Simulation summary

| Crystal | Symmetry | Case | Method | Result |
|---|---|---|---|---|
| MgO | - | interstitial carbon atom, neutral charge state, spin magnetic moment 2 μB | HSE | nearest-neighbor C–O distance 1.28 Å; C–O stretching force constant for the nearest O atom 58.0 eV/Å²; radial distance R of the 3 nearest Mg atoms from C 2.04 Å; longitudinal force constant ΦL(C–Mg) for the 3 Mg atoms nearest to C 8.7 eV/Å² |
| beta-Ga2O3 | C2/m | C on O's site, threefold (two tetrahedral Ga neighbors) O site, neutral, C relaxed off the site | r²SCAN | interatomic distance between C and the closest of the oxygen atoms neighboring it or its unrelaxed position 1.62 Å; longitudinal spring constant between carbon and its nearest oxygen atom among the neighbors of its relaxed and initial positions 4.3 eV/Å²; d(C–Ga) for the 2 closest Ga neighboring C or its starting site 1.94 Å; C–Ga stretching force constant for the 2 nearest Ga atoms among the neighbors of C and of its initial site 12.9 eV/Å²; C–Ga distance for the 3rd nearest Ga atom among the neighbors of C and of its initial site 1.98 Å; radial force constant for the 3rd shortest C–Ga contact (counting Ga atoms neighbouring C or its unrelaxed site) 11.3 eV/Å² |
| rutile SnO₂ | P4₂/mnm | carbon replacing oxygen, charge state +4, C relaxed off-center, resembling an interstitial–vacancy pair | r²SCAN | interatomic distance between C and the closest of the oxygen atoms neighboring it or its unrelaxed position 1.29 Å; longitudinal spring constant between carbon and its nearest oxygen atom among the neighbors of its relaxed and initial positions 32.3 eV/Å²; C–O distance for the 2nd to 3rd nearest O atoms among the neighbors of C and of its initial site 1.30 Å; k_stretch(C–O) for the 2nd–3rd nearest O neighbouring C or its starting site 29.7 eV/Å²; distance r(C–O) to the 4th nearest O (counting atoms neighbouring C or its site before relaxation) 2.56 Å; C–O stretching force constant for the 4th nearest O among the neighbors of C and of its initial site -1.1 eV/Å² |
| corundum (Al₂O₃) | - | carbon replacing aluminum, defect charge +1, C relaxes away from the ideal site | GGA-PBEsol | d(C–O) for the 3 closest O neighboring C or its starting site 1.31 Å; C–O stretching force constant for the 3 nearest O atoms among the neighbors of C and of its initial site 29.6 eV/Å²; d(C–O) for the 4th–6th nearest O atoms among those neighbouring C or its original site 2.76 Å; stretching constant k(C–O) for the 4th–6th nearest O among atoms neighboring C or its starting site -0.9 eV/Å² |
| monoclinic HfO2 | P21/c | C on Hf's site, charge -4, C relaxed off the site, like an interstitial beside a vacancy | r²SCAN | distance r(C–O) to the 5th nearest O (counting atoms neighbouring C or its site before relaxation) 3.52 Å; C–O stretching force constant for the 5th nearest O among the neighbors of C and of its initial site -0.5 eV/Å²; distance r(C–O) to the 6th nearest O (counting atoms neighbouring C or its site before relaxation) 4.22 Å; C–O stretching force constant for the 6th nearest O among the neighbors of C and of its initial site 0.0 eV/Å²; distance r(C–O) to the 7th nearest O (counting atoms neighbouring C or its site before relaxation) 4.52 Å; C–O stretching force constant for the 7th nearest O among the neighbors of C and of its initial site -0.1 eV/Å² |